DFT results

HgAs₂ (P6₃/mmc, hexagonal), temperature: 600, bands: hse06, doping: 21 by Boltzmann transport at a constant relaxation time (r²SCAN's bands fitted to HSE06's, with spin-orbit coupling) => Seebeck coefficient with 10²¹ holes per cm³ at 600 K from the bands alone 40 μV/K, conductivity mass with 10²¹ holes per cm³ at 600 K 0.44 mₑ, complexity factor with 10²¹ holes per cm³ at 600 K 1.8, peak power factor with holes at 600 K for 10 fs 27.9 μW/(cm K²), peak power factor with holes at 600 K for 10 fs along the best axis 71.9 μW/(cm K²), ratio of the best axis's peak power factor with holes at 600 K to the worst axis's at that doping 11.7
Sn₃TiBa₄O₁₂ (P4/mmm, tetragonal) by r2SCAN => magnetic moment 0.00 μB/atom
Sc5AsSe5 (C2/m) by phonons alone in r²SCAN, at 300 K => mean free path of electrons at 300 K in r2SCAN 8.4 nm
CuBaTe₂ (P4/nmm, tetragonal), (111) facet by r2SCAN => work function 4.50 eV
SrCaMnO4 (I4mm), (100) surface by r²SCAN+U => surface energy 1.27 J/m2
SnSe (Pnma) by perturbation theory (r²SCAN) => electronic permittivity, as AMSET was given it 15.0
SnZnCuAgTe₄ (I-4, tetragonal) by r²SCAN+rVV10 => formation energy -0.24 eV/atom
MnCuGa (P63/mmc), (11-20) surface by r2SCAN => surface energy 1.51 J/m2
Bi4Te5S (Cm) by r²SCAN+rVV10 => shear modulus 18 GPa, Young's modulus 45 GPa
Bi3O2S3 (I4/mmm) by r²SCAN+rVV10 => magnetic moment 0.00 μB/atom
SnAg₂Te₂S (Cc, monoclinic) by HSEsol => volume 28.9 Å³/atom
AlFe₈Nb₃ (P3m1, trigonal) by r2SCAN (remark: the magnetic order is undecided) => largest atomic moment 2.53 μB, magnetisation 1.17 T, size of the spin polarisation at Fermi level 29 %, lead of parallel spins over the best other order 2 meV per magnetic atom